Simulation summary

formula	symmetry	system	theory	remark	result
NiCu4Al5	P4/mmm	(101)-oriented surface, film thickness 5.8 Å	DFT (LDA)	-	calculated bandgap 0.00 eV
MgCu5	R32	(10-10)-oriented surface, film thickness 7.8 Å	BEEF-vdW	doubtful: it includes the strain energy of another functional's geometry	surface energy σ 1.30 J/m2